First-principles data

## hydroxylated (101) face of α-cristobalite (SiO2) bearing 4.9 Q³ silanols per nm², etch step (*O)SiF(CH3)2 + HF(g) + NH3(g) → *OH + NH3(g) + SiF2(CH3)2(g) (HF breaking the last Si-O back bond, with NH3 as the proton's relay), 1.63 nm² supercell
HSE06-D3(BJ)//r2SCAN+rVV10 with a ωB97M-V cluster correction results
remark: r2SCAN+rVV10 missed its lab check on barriers; a barrierless path may exist; a higher saddle may lie on the way; a proton is already shared or passed in the adsorbed state
E(TS) − E(adsorbed reactants): 1.01 eV
overall reaction barrier, taken as the greatest climb from any state to a later one on the energy profile including desorption: 1.76 eV

## bare amorphous HfO2, etch step NF3(g) → 2 F (each on 1 Hf) + NF (on 1 O), with the surface's Hf-O parted (NF3 breaking its N-F bond), 1.19 nm² cell
r2SCAN+rVV10 results
remark: not checked against measurements; one patch of a glass that a learned potential made
forward activation barrier starting from the adsorbed reactant: 0.05 eV
transition state energy with respect to the separated reactants: -0.55 eV
reverse activation barrier, E_a,rev: 4.50 eV
overall activation energy, taken as the largest climb from any state to a later one: 0.05 eV